Calculated properties

compound; symmetry; functional; result
C24H12Cl4N4O2S8; P-1; r2SCAN+rVV10; "C 2p projected DOS at the Fermi level (states/eV per C atom) 0.091; H 1s projected DOS at the Fermi level (states/eV per H atom) 0.00; O 2p projected DOS at the Fermi level (states/eV per O atom) 0.20; N 2p projected DOS at the Fermi level (states/eV per N atom) 0.022; S 3p projected DOS at the Fermi level (states/eV per S atom) 0.30; Cl 3p projected DOS at the Fermi level (states/eV per Cl atom) 0.020"
Ca2Ru3Ir2B4; Fmmm; r2SCAN; "Ca 3d projected DOS at the Fermi level (states/eV per Ca atom) 0.25; Ru 4d projected DOS at the Fermi level (states/eV per Ru atom) 0.82; Ir 5d projected DOS at the Fermi level (states/eV per Ir atom) 0.70; B 2p projected DOS at the Fermi level (states/eV per B atom) 0.29"
CaIrSi2; Cmcm; r2SCAN; "Ca 3d projected DOS at the Fermi level (states/eV per Ca atom) 0.29; Ir 5d projected DOS at the Fermi level (states/eV per Ir atom) 0.39; Si 3p projected DOS at the Fermi level (states/eV per Si atom) 0.31"
Ca2Ru2Al; Immm; r2SCAN; "Ca 3d projected DOS at the Fermi level (states/eV per Ca atom) 0.18; Ru 4d projected DOS at the Fermi level (states/eV per Ru atom) 0.52; Al 3p projected DOS at the Fermi level (states/eV per Al atom) 0.31"
Y2CoSn2; C2/m; r2SCAN; "Y 4d projected DOS at the Fermi level (states/eV per Y atom) 0.45; Co 3d projected DOS at the Fermi level (states/eV per Co atom) 0.62; Sn 5s projected DOS at the Fermi level (states/eV per Sn atom) 0.016; Sn 5p projected DOS at the Fermi level (states/eV per Sn atom) 0.19"
Ta4Mo5; I4/mmm; r2SCAN; "Ta 5d projected DOS at the Fermi level (states/eV per Ta atom) 0.47; Mo 4d projected DOS at the Fermi level (states/eV per Mo atom) 0.35"
SrZn2GaSi; Imm2; r2SCAN; "Sr 4d projected DOS at the Fermi level (states/eV per Sr atom) 0.26; Zn 3d projected DOS at the Fermi level (states/eV per Zn atom) 0.008; Ga 4s projected DOS at the Fermi level (states/eV per Ga atom) 0.038; Ga 4p projected DOS at the Fermi level (states/eV per Ga atom) 0.22; Si 3p projected DOS at the Fermi level (states/eV per Si atom) 0.19"
SrZn2Si2; P21/m; r2SCAN; "Sr 4d projected DOS at the Fermi level (states/eV per Sr atom) 0.11; Zn 3d projected DOS at the Fermi level (states/eV per Zn atom) 0.008; Si 3p projected DOS at the Fermi level (states/eV per Si atom) 0.21"
Cs2Au3Tl; Pmma; r2SCAN; "Au 5d projected DOS at the Fermi level (states/eV per Au atom) 0.010; Tl 6s projected DOS at the Fermi level (states/eV per Tl atom) 0.027; Tl 6p projected DOS at the Fermi level (states/eV per Tl atom) 0.16"
Ca2NiRh4Sb3; P-4m2; r2SCAN; "Ca 3d projected DOS at the Fermi level (states/eV per Ca atom) 0.35; Ni 3d projected DOS at the Fermi level (states/eV per Ni atom) 1.12; Rh 4d projected DOS at the Fermi level (states/eV per Rh atom) 0.56; Sb 5s projected DOS at the Fermi level (states/eV per Sb atom) 0.034; Sb 5p projected DOS at the Fermi level (states/eV per Sb atom) 0.46"
CaInGaSn; Pmmm; r2SCAN; "Ca 3d projected DOS at the Fermi level (states/eV per Ca atom) 0.31; In 5s projected DOS at the Fermi level (states/eV per In atom) 0.095; In 5p projected DOS at the Fermi level (states/eV per In atom) 0.27; Ga 4s projected DOS at the Fermi level (states/eV per Ga atom) 0.12; Ga 4p projected DOS at the Fermi level (states/eV per Ga atom) 0.29; Sn 5s projected DOS at the Fermi level (states/eV per Sn atom) 0.058"
Y6GeAs2Te3; C2/m; r2SCAN+rVV10; "Y 4d projected DOS at the Fermi level (states/eV per Y atom) 0.53; Ge 4s projected DOS at the Fermi level (states/eV per Ge atom) 0.003; Ge 4p projected DOS at the Fermi level (states/eV per Ge atom) 0.089; As 4s projected DOS at the Fermi level (states/eV per As atom) 0.003; As 4p projected DOS at the Fermi level (states/eV per As atom) 0.055; Te 5s projected DOS at the Fermi level (states/eV per Te atom) 0.002"
K2LiMnP2; Ibam; r2SCAN; "Mn 3d projected DOS at the Fermi level (states/eV per Mn atom) 0.31; P 3p projected DOS at the Fermi level (states/eV per P atom) 0.47"
BaRh2SnP; I4mm; r2SCAN; "Ba 5d projected DOS at the Fermi level (states/eV per Ba atom) 0.52; Rh 4d projected DOS at the Fermi level (states/eV per Rh atom) 0.30; Sn 5s projected DOS at the Fermi level (states/eV per Sn atom) 0.037; Sn 5p projected DOS at the Fermi level (states/eV per Sn atom) 0.40; P 3p projected DOS at the Fermi level (states/eV per P atom) 0.22"
Mg2Pd4AuBi; R-3m; r2SCAN; "Pd 4d projected DOS at the Fermi level (states/eV per Pd atom) 0.25; Au 5d projected DOS at the Fermi level (states/eV per Au atom) 0.084; Bi 6s projected DOS at the Fermi level (states/eV per Bi atom) 0.074; Bi 6p projected DOS at the Fermi level (states/eV per Bi atom) 0.63"
La2Ni4GeAs3; P-4m2; r2SCAN; As 4p projected DOS at the Fermi level (states/eV per As atom) 0.33
CoRh4Pt5; Pmmm; r2SCAN; "Co 3d projected DOS at the Fermi level (states/eV per Co atom) 1.02; Rh 4d projected DOS at the Fermi level (states/eV per Rh atom) 1.79; Pt 5d projected DOS at the Fermi level (states/eV per Pt atom) 1.01"
Sr4Pd4Si; P42/n; r2SCAN; "Sr 4d projected DOS at the Fermi level (states/eV per Sr atom) 0.42; Pd 4d projected DOS at the Fermi level (states/eV per Pd atom) 0.15; Si 3p projected DOS at the Fermi level (states/eV per Si atom) 0.62"
CoIr5; C2/m; r2SCAN; "Co 3d projected DOS at the Fermi level (states/eV per Co atom) 0.84; Ir 5d projected DOS at the Fermi level (states/eV per Ir atom) 0.84"
Ca2MgIn; Cmcm; r2SCAN; "Ca 3d projected DOS at the Fermi level (states/eV per Ca atom) 0.56; In 5s projected DOS at the Fermi level (states/eV per In atom) 0.019; In 5p projected DOS at the Fermi level (states/eV per In atom) 0.36"
Ca2Ag9Sn; R-3m; r2SCAN; "Ca 3d projected DOS at the Fermi level (states/eV per Ca atom) 0.31; Ag 4d projected DOS at the Fermi level (states/eV per Ag atom) 0.034; Sn 5s projected DOS at the Fermi level (states/eV per Sn atom) 0.088; Sn 5p projected DOS at the Fermi level (states/eV per Sn atom) 0.59"
Mg2Pt; I4/mcm; r2SCAN; Pt 5d projected DOS at the Fermi level (states/eV per Pt atom) 0.089
CoIr; Pmmn; r2SCAN; "Co 3d projected DOS at the Fermi level (states/eV per Co atom) 0.79; Ir 5d projected DOS at the Fermi level (states/eV per Ir atom) 0.68"
La3Mn4Sn4; Immm; r2SCAN; "La 5d projected DOS at the Fermi level (states/eV per La atom) 0.75; La 4f projected DOS at the Fermi level (states/eV per La atom) 0.067; Mn 3d projected DOS at the Fermi level (states/eV per Mn atom) 0.42; Sn 5s projected DOS at the Fermi level (states/eV per Sn atom) 0.010; Sn 5p projected DOS at the Fermi level (states/eV per Sn atom) 0.13"
Ta4VFe3; Pmmm; r2SCAN; "Ta 5d projected DOS at the Fermi level (states/eV per Ta atom) 0.64; V 3d projected DOS at the Fermi level (states/eV per V atom) 1.18; Fe 3d projected DOS at the Fermi level (states/eV per Fe atom) 0.69"
Cr4Al13Si4; F-43m; r2SCAN; "Cr 3d projected DOS at the Fermi level (states/eV per Cr atom) 0.41; Al 3p projected DOS at the Fermi level (states/eV per Al atom) 0.090; Si 3p projected DOS at the Fermi level (states/eV per Si atom) 0.071"
W2FeIr9; P4/mmm; r2SCAN; "W 5d projected DOS at the Fermi level (states/eV per W atom) 0.22; Fe 3d projected DOS at the Fermi level (states/eV per Fe atom) 0.26; Ir 5d projected DOS at the Fermi level (states/eV per Ir atom) 0.34"
Y5RhGa2; Pbam; r2SCAN; "Y 4d projected DOS at the Fermi level (states/eV per Y atom) 0.66; Rh 4d projected DOS at the Fermi level (states/eV per Rh atom) 0.17; Ga 4s projected DOS at the Fermi level (states/eV per Ga atom) 0.014; Ga 4p projected DOS at the Fermi level (states/eV per Ga atom) 0.62"
Y4As3; R-3m; r2SCAN+rVV10; "Y 4d projected DOS at the Fermi level (states/eV per Y atom) 0.58; As 4s projected DOS at the Fermi level (states/eV per As atom) 0.002; As 4p projected DOS at the Fermi level (states/eV per As atom) 0.044"
YbCd3O4; Cmmm; r2SCAN; "Yb 5d projected DOS at the Fermi level (states/eV per Yb atom) 0.024; Yb 4f projected DOS at the Fermi level (states/eV per Yb atom) 4.22; Cd 4d projected DOS at the Fermi level (states/eV per Cd atom) 0.001; O 2p projected DOS at the Fermi level (states/eV per O atom) 0.054"
MnNi2Ir; I-4m2; r2SCAN; "Mn 3d projected DOS at the Fermi level (states/eV per Mn atom) 0.39; Ni 3d projected DOS at the Fermi level (states/eV per Ni atom) 0.75; Ir 5d projected DOS at the Fermi level (states/eV per Ir atom) 0.70"
Cu2Au7Ga2; C2/m; r2SCAN; "Cu 3d projected DOS at the Fermi level (states/eV per Cu atom) 0.13; Au 5d projected DOS at the Fermi level (states/eV per Au atom) 0.10; Ga 4s projected DOS at the Fermi level (states/eV per Ga atom) 0.13; Ga 4p projected DOS at the Fermi level (states/eV per Ga atom) 0.44"